barium pentafluoroaluminate (C2/c) was studied in r2SCAN, where its Ba-site Vzz equals 5.37 ×10²¹ V/m², its ηQ(Ba) equals 0.90, its unsigned quadrupole coupling constant (QCC) of Ba equals 30.6 MHz, its highest Ba NQR frequency equals 17.3 MHz, its Al-site Vzz equals 2.67 ×10²¹ V/m² and its ηQ(Al) equals 0.04.
Ru2Si (I4/mmm) was studied in r2SCAN, where its Ru-site Vzz equals 3.32 ×10²¹ V/m², its ηQ(Ru) equals 0.00, its unsigned quadrupole coupling constant (QCC) of Ru equals 36.9 MHz, its highest Ru NQR frequency equals 11.1 MHz, its Si-site Vzz equals -1.46 ×10²¹ V/m² and its ηQ(Si) equals 0.00.
Within r2SCAN, La3RhSn (Pnma) is found to have a Rh-site Vzz of 14.2 ×10²¹ V/m², a ηQ(Rh) of 0.49, a Sn-site Vzz of -2.44 ×10²¹ V/m² and a ηQ(Sn) of 0.92.
Within r2SCAN, Ba2MgAg6In (C2/m) is found to have a Ba-site Vzz of -3.81 ×10²¹ V/m², a ηQ(Ba) of 0.98, an unsigned quadrupole coupling constant (QCC) of Ba of 21.8 MHz, a highest Ba NQR frequency of 12.5 MHz, a Mg-site Vzz of -2.09 ×10²¹ V/m² and a ηQ(Mg) of 0.26.
Sr3CuMnO6 (C2/c) was studied in r²SCAN+U, where its Cu-site Vzz equals -9.64 ×10²¹ V/m², its ηQ(Cu) equals 0.36, its unsigned quadrupole coupling constant (QCC) of Cu equals 51.3 MHz, its highest Cu NQR frequency equals 26.2 MHz, its Mn-site Vzz equals -3.38 ×10²¹ V/m² and its ηQ(Mn) equals 0.49.
Rh2Pd13 (P-1) was studied in r2SCAN, where its Rh-site Vzz equals 0.86 ×10²¹ V/m² and its ηQ(Rh) equals 0.34.
Within r2SCAN, Ba4SrAl5Ge (P-6m2) is found to have a Sr-site Vzz of -3.12 ×10²¹ V/m², a ηQ(Sr) of 0.00, an unsigned quadrupole coupling constant (QCC) of Sr of 23.0 MHz, a highest Sr NQR frequency of 3.83 MHz, a Ge-site Vzz of -1.75 ×10²¹ V/m² and a ηQ(Ge) of 0.00.
Within r2SCAN, Ti2Zn2Al7 (C2/m) is found to have a Ti-site Vzz of 2.04 ×10²¹ V/m², a ηQ(Ti) of 0.74, an unsigned quadrupole coupling constant (QCC) of Ti of 12.2 MHz, a highest Ti NQR frequency of 2.46 MHz, a Zn-site Vzz of 5.63 ×10²¹ V/m² and a ηQ(Zn) of 0.90.
TbRh2B2C (I4/mmm) was studied in r2SCAN, where its C-site Vzz equals -2.80 ×10²¹ V/m² and its ηQ(C) equals 0.00.
La2Pd6GaSi (Pmmn) was studied in r2SCAN, where its La-site Vzz equals 2.85 ×10²¹ V/m², its ηQ(La) equals 0.24, its unsigned quadrupole coupling constant (QCC) of La equals 14.2 MHz, its highest La NQR frequency equals 3.03 MHz, its Ga-site Vzz equals -8.17 ×10²¹ V/m² and its ηQ(Ga) equals 0.21.
Within r2SCAN, YPd2GeSi (I4mm) is found to have an Y-site Vzz of -0.18 ×10²¹ V/m², a ηQ(Y) of 0.00, a Pd-site Vzz of 1.56 ×10²¹ V/m², a ηQ(Pd) of 0.44, an unsigned quadrupole coupling constant (QCC) of Pd of 24.9 MHz and a highest Pd NQR frequency of 7.22 MHz.
Within r2SCAN, Ag2CuSb (P4/mmm) is found to have an Ag-site Vzz of -1.35 ×10²¹ V/m², a ηQ(Ag) of 0.21, a Cu-site Vzz of -0.61 ×10²¹ V/m², a ηQ(Cu) of 0.00, an unsigned quadrupole coupling constant (QCC) of Cu of 3.27 MHz and a highest Cu NQR frequency of 1.63 MHz.
Within r2SCAN, Mn2Fe2NiIrGa2 (P-4m2) is found to have a Mn-site Vzz of 2.94 ×10²¹ V/m², a ηQ(Mn) of 0.92, an unsigned quadrupole coupling constant (QCC) of Mn of 23.5 MHz, a highest Mn NQR frequency of 6.28 MHz, a Ni-site Vzz of -1.85 ×10²¹ V/m² and a ηQ(Ni) of 0.51.
Within r2SCAN, CuIrS4 (P2_1/c) is found to have a Cu-site Vzz of 2.26 ×10²¹ V/m², a ηQ(Cu) of 0.50, an unsigned quadrupole coupling constant (QCC) of Cu of 12.0 MHz and a highest Cu NQR frequency of 6.25 MHz.
UMn4P2 (P42/mnm) was studied in r2SCAN, where its Mn-site Vzz equals -1.78 ×10²¹ V/m², its ηQ(Mn) equals 0.71, its unsigned quadrupole coupling constant (QCC) of Mn equals 14.2 MHz, its highest Mn NQR frequency equals 3.95 MHz, its P-site Vzz equals 0.78 ×10²¹ V/m² and its ηQ(P) equals 0.38.
Within r²SCAN+rVV10, Y3AlSe2 (Immm) is found to have an Al-site Vzz of 2.67 ×10²¹ V/m², a ηQ(Al) of 0.40, an unsigned quadrupole coupling constant (QCC) of Al of 9.45 MHz, a highest Al NQR frequency of 2.75 MHz, a Se-site Vzz of -0.56 ×10²¹ V/m² and a ηQ(Se) of 0.40.
Within r2SCAN, Pr12Pt7In (I4/mcm) is found to have an In-site Vzz of 11.2 ×10²¹ V/m², a ηQ(In) of 0.00, an unsigned quadrupole coupling constant (QCC) of In of 209 MHz and a highest In NQR frequency of 34.9 MHz.
Sr2AgSn (P4/mmm) was studied in r2SCAN, where its Sr-site Vzz equals -2.32 ×10²¹ V/m², its ηQ(Sr) equals 0.00, its unsigned quadrupole coupling constant (QCC) of Sr equals 17.1 MHz, its highest Sr NQR frequency equals 2.86 MHz, its Ag-site Vzz equals 3.16 ×10²¹ V/m² and its ηQ(Ag) equals 0.00.
Li6ZnO4 (P4_2/nmc) was studied in r2SCAN, where its Zn-site Vzz equals 3.17 ×10²¹ V/m², its ηQ(Zn) equals 0.00, its unsigned quadrupole coupling constant (QCC) of Zn equals 9.34 MHz, its highest Zn NQR frequency equals 2.80 MHz, its O-site Vzz equals 3.46 ×10²¹ V/m² and its ηQ(O) equals 0.15.
Sc4V2Zn3C3 (C2/c) was studied in r2SCAN, where its V-site Vzz equals 2.99 ×10²¹ V/m², its ηQ(V) equals 0.16, its unsigned quadrupole coupling constant (QCC) of V equals 3.76 MHz and its highest V NQR frequency equals 0.804 MHz.
Within r²SCAN+rVV10, CaAgBi (Pnma) is found to have a Bi-site Vzz of 38.7 ×10²¹ V/m², a ηQ(Bi) of 0.45, an unsigned quadrupole coupling constant (QCC) of Bi of 395 MHz and a highest Bi NQR frequency of 64.8 MHz.
CrPaCl6 (C2/m) was studied in r²SCAN+U+rVV10, where its Cr-site Vzz equals -6.87 ×10²¹ V/m², its ηQ(Cr) equals 0.03, its unsigned quadrupole coupling constant (QCC) of Cr equals 24.9 MHz and its highest Cr NQR frequency equals 12.5 MHz.
NiAuIn2 (Imm2) was studied in r2SCAN, where its Ni-site Vzz equals 1.04 ×10²¹ V/m², its ηQ(Ni) equals 0.56, its unsigned quadrupole coupling constant (QCC) of Ni equals 4.08 MHz and its highest Ni NQR frequency equals 2.14 MHz.
Within r2SCAN, Pt2InGa (P2_1/m) is found to have an In-site Vzz of -8.61 ×10²¹ V/m², a ηQ(In) of 0.97, an unsigned quadrupole coupling constant (QCC) of In of 161 MHz, a highest In NQR frequency of 24.6 MHz, a Ga-site Vzz of -5.01 ×10²¹ V/m² and a ηQ(Ga) of 0.18.